When Mo_Ti in antiferrodistortive strontium titanium trioxide (charge +2) is calculated with r²SCAN (remark: such values missed their lab check, which had only other elements), the initial-state chemical shift of the Sr 3d binding energy with respect to the defect-free host, averaged over 8 atoms located 3.4 Å from the center of the defect is 0.03 eV, the Ti 2p initial-state CLS (binding-energy scale, perfect-crystal reference) of one atom at a distance of 4.0 Å from the defect centre is 0.01 eV and the Ti 2p initial-state CLS (binding-energy scale, perfect-crystal reference) of one atom at a distance of 5.5 Å from the defect centre is 0.04 eV. When the recoil ejection of CuN from the surface of initially adsorbate-free Cu(111) slab with N added at an areal density of 4.6 nm⁻² (kick along the outward normal to the group CuN as a whole with ligands that it shared with its neighbours, which has 8 Cu-Cu, 1 Cu-N and 3 N-Cu bonds to the surface and whose Cu lies 0.27 Å below the highest atom, 0.66 nm² cell at 0 K) is calculated with PBEsol on r²SCAN geometries (remark: the same calculation in r2SCAN missed its lab check on differences between elements' cohesive energies), the energy to remove a neutral CuN fragment to infinity without any relaxation is 7.62 eV. We ran ωB97M-V/C-PCM//B3LYP-D4 with no outer waters and a literature proton hydration energy on the aqueous-phase deprotonation [Rh(NH3)(H2O)5]³⁺ → [Rh(NH3)(OH)(H2O)4]²⁺ + H⁺ (remark: the same calculation in ωB97M-V/SMD missed its lab check) and found that its ionisation constant pKa at 25 °C is -11.9. We ran r²SCAN with half a core hole on an O atom (neighbours Ga at 1.82 Å (which has 4 O), Ga at 1.85 Å (4 O), Ga at 1.97 Å (6 O)) in amorphous InGaZnO_x (In/Ga/Zn molar ratio 1/4/1) (defect-free, quenched sample 8, 1 eV broadening, energy scale calibrated to ZnO's measured peak) (remark: not checked against measurements; a learned potential made the glass) and found that its O K-edge XANES peak height (absolute cross section, peak 1 of 4) is 1.22 Mb, its cross section at the 2nd of 4 maxima in the O K-edge NEXAFS is 1.11 Mb, its O K-edge XANES peak cross-section (peak 3 of 4) is 0.95 Mb and its oxygen K-edge X-ray absorption cross section at peak 4 of 4 is 0.92 Mb.